{"compound": "CsRbK2I4", "space_group": "P2/m", "method": "r²SCAN+rVV10", "average Bader volume of Cs [Å³]": 40.9, "average Bader volume of Rb [Å³]": 31.4, "average Bader volume of K [Å³]": 23.4, "average Bader volume of I [Å³]": 63.8}
{"compound": "chromium nickel antimonide (CrNi3Sb4)", "space_group": "P-3m1", "method": "r2SCAN meta-GGA", "average Bader volume of Cr [Å³]": 12.8, "average Bader volume of Ni [Å³]": 13.0, "average Bader volume of Sb [Å³]": 23.3}
{"compound": "V-Ir-Zn compound V3Ir4Zn", "space_group": "P4/mmm", "method": "r2SCAN meta-GGA", "average Bader volume of V [Å³]": 8.9, "average Bader volume of Ir [Å³]": 18.2, "average Bader volume of Zn [Å³]": 10.3}
{"compound": "ScNiIn5", "space_group": "P4/mmm", "method": "r2SCAN meta-GGA", "average Bader volume of Sc [Å³]": 13.0, "average Bader volume of Ni [Å³]": 15.7, "average Bader volume of In [Å³]": 24.0}